First-principles data

According to HSE06-D3//r²SCAN+rVV10, Hf(NMe2)4 adsorbed on bare diamond(100), with symmetric dimers (2×1) (coverage 0.99 per nm², reacted: split into HfC8H23N4 (on C) and H (on C), 1 C-H bond opened) (remark: the same calculation in r2SCAN+rVV10 missed its lab check; other products may be lower) has a reactive adsorption energy from the gas (negative if exothermic) of -6.66 eV.
At the vdW-DF2 level, trisilylamine adsorbed on bare Cu(100) (coverage 0.99 per nm², reacted: split into Si3NH8 (on Cu) and H (on Cu), 1 Si-H bond opened) (remark: the same calculation in r2SCAN+rVV10 missed its lab check; other products may be lower) shows a reactive adsorption energy from the gas (negative if exothermic) of -0.15 eV.
At the rev-vdW-DF2//r²SCAN+rVV10 level, WF6 adsorbed on bare β-Si3N4(10-10) (coverage 0.76 per nm², reacted: split into WF4 (on N) and 2 × F (on Si), 2 W-F bonds opened) (remark: not checked against measurements; other products may be lower) shows a reactive adsorption energy from the gas (negative if exothermic) of -6.62 eV.
At the HSE06-D3//r²SCAN+rVV10 level, HBr/GaN(0001), H on 3/4 of the outermost Ga atoms (coverage 0.95 per nm², reacted: split into Br (on Ga) and H2 (with H from the surface, unbound), 1 Br-H bond opened) (remark: not checked against measurements; the slab has an unscreened polarization field; other products may be lower) shows a reactive adsorption energy from the gas (negative if exothermic) of -1.63 eV.